Calculated properties

compound, symmetry, theory, calculated VBM–CBM gap [eV]
tetragonal selenium(VI) oxide, "P-421c, no. 114", DD-RSH-CAM, 6.73
hexagonal SnAlTi4, "P-6m2, no. 187", DFT-LDA, 0.00